## SiC in F-43m, Ag migration by the interstitial mechanism, 3C, charge +1
HSE06 hybrid DFT results
migration barrier (in all three dimensions): 1.12 eV